Calculated properties

orthorhombic S (space group Cmcm, No. 63) (P = 6 GPa) was studied in HSE06+D3, where its calculated Eg^dir equals 1.486 eV.